First-principles data

- magnesium monoxide (MgO), Nb_{Mg} defect, charge +2, spin 1/2, about D4h symmetry, nucleus: Nb with 6 O at 2.00 to 2.09 Å, part of the defect and with the most spin: PBEsol on HSE06 geometries (remark: transition-metal guests' couplings missed their lab check; the orbital term is left out, and may be large) anisotropic hyperfine constant b of ⁹³Nb (A∥ = a + 2b) -104 MHz